rev-vdW-DF2//r2SCAN+rVV10 run on fluorine-terminated m-ZrO2(-111) with a F surface density of 18.0 nm⁻², reaction Zr* + 4 F* + NH3(g) → Zr vacancy + ZrF4(NH3)(g) at a top Zr atom (originally bonded to already come out onto the surface, 6.4 Å from its site, and has 6 F), rebuilt surface, 1.33 nm² simulation cell (remark: not checked against measurements; the surface has many rebuilt forms, and lower ones may exist; the surface is metastable, as it has a lower form) finished: overall energy of reaction per atom etched = 1.08 eV